Simulation summary

## NbW (Cmmm), (010) surface, 4.5 Å film
DFT (r2SCAN) results
N(E) within ~0.2 eV of EF: 1.090 states/eV per atom

## trigonal CoAuAl3 (No. 156)
DFT (LDA) results
N(E) within ~0.2 eV of EF: 0.229 states/eV per atom

## tetragonal RuNiAl2 (110) surface (No. 123), 10.5 Å film
DFT-PBEsol results
N(E) within ~0.2 eV of EF: 0.526 states/eV per atom

## tetragonal ZrTaC2 (110) surface (No. 123), 4.6 Å film
PW91 results
N(E) within ~0.2 eV of EF: 0.313 states/eV per atom

## CuPt-ordered GaAs0.5Sb0.5 (11-20) surface, 6.2 Å film
DFT-PBEsol results
remark: doubtful
N(E) within ~0.2 eV of EF: 0.070 states/eV per atom

## hcp Ag (P63/mmc), (0001) surface, 9.5 Å film
vdW-DF-C09 results
N(E) within ~0.2 eV of EF: 0.295 states/eV per atom

## trigonal NbMo2 (No. 164)
DFT-PBE results
N(E) within ~0.2 eV of EF: 0.864 states/eV per atom

## orthorhombic NiP (010) surface (No. 61), 10.3 Å film
DFT-PBEsol results
N(E) within ~0.2 eV of EF: 0.488 states/eV per atom

## NbN, (11-20) film, about 8 Å thick, with Ta for the outermost Nb
DFT-PBEsol results
N(E) within ~0.2 eV of EF: 0.457 states/eV per atom

## marcasite-type CuSe2 (010) surface, 9.2 Å film
DFT (r2SCAN) results
N(E) within ~0.2 eV of EF: 0.472 states/eV per atom

## Ru, (001) film, about 10 Å thick, with Mo for the outermost Ru
DFT (LDA) results
N(E) within ~0.2 eV of EF: 1.227 states/eV per atom

## trigonal TaWC (11-20) surface (No. 156), 7.7 Å film
r2SCAN+rVV10 results
N(E) within ~0.2 eV of EF: 0.638 states/eV per atom

## tetragonal ScNbGa2 (No. 123)
PW91 results
N(E) within ~0.2 eV of EF: 0.672 states/eV per atom
mean Fermi velocity ⟨vF⟩: 2.986 10⁵ m/s

## monoclinic RuNiGe2 (001) surface (No. 11), 12.6 Å film
DFT-PBE results
N(E) within ~0.2 eV of EF: 0.399 states/eV per atom

## rock-salt ZrN (001) surface (No. 225), 18.2 Å film
DFT (r2SCAN) results
N(E) within ~0.2 eV of EF: 0.313 states/eV per atom

## rock-salt InN (001) surface, 14.0 Å film
r2SCAN+D4 results
N(E) within ~0.2 eV of EF: 0.108 states/eV per atom

## orthorhombic HfTi2N3 (010) surface (No. 71), 6.5 Å film
DFT-PBE results
N(E) within ~0.2 eV of EF: 0.385 states/eV per atom

## orthorhombic Ni2InSb (No. 31)
DFT-PBEsol results
N(E) within ~0.2 eV of EF: 0.378 states/eV per atom

## Ge3C (P3m1), (11-20) surface, 3.6 Å film
DFT (LDA) results
N(E) within ~0.2 eV of EF: 0.191 states/eV per atom

## NbWGe2Si2, (100) film, about 12 Å thick (on the ordered crystal's own axes), with Pt for the outermost Ge
rev-vdW-DF2 results
N(E) within ~0.2 eV of EF: 0.523 states/eV per atom

## orthorhombic WMn2B4 (No. 71)
DFT-PBEsol results
N(E) within ~0.2 eV of EF: 0.310 states/eV per atom
spin polarisation in the vicinity of the Fermi level: -34.84 %
maximum atom-resolved spin moment: 1.931 μB

## alpha-Zr (10-10) surface (No. 194), 11.0 Å film
DFT-PBE results
N(E) within ~0.2 eV of EF: 1.356 states/eV per atom

## rhombohedral PbCdTe2 (11-20) surface (No. 166), 9.0 Å film
AM05 results
remark: doubtful
N(E) within ~0.2 eV of EF: 0.343 states/eV per atom

## rhombohedral Li3ZnSn (11-20) surface (No. 160), 9.1 Å film
DFT-PBEsol results
N(E) within ~0.2 eV of EF: 0.247 states/eV per atom